Calculated properties

HSE06 hybrid DFT predicts that a random alloy of La1.5Dy0.5O3 (space group Ia-3) (remark: 4f levels left out) has a calculated bandgap energy of 5.0 eV.